First-principles data

the study of adsorption in BEEF-vdW (on RPBE's structures) run on cubic Laves phase LaAl2 (space group Fd-3m), (111) surface finished: BEEF-vdW ensemble uncertainty in the C adsorption energy = 0.32 eV